Calculated properties

Formula	Space group	Case	Method	Result
TiNiSi2	No. 31	(100)-oriented surface, 5.7 Å thin film	PBE	mean distance to the nearest neighbour 2.417 Å; distance between the film's outermost nuclei 4.099 Å; shortest distance between two atoms 2.312 Å
ScInAl4N6	No. 8	-	PBEsol	lattice constant a 5.625 Å; lattice constant b 9.785 Å; lattice constant c 5.107 Å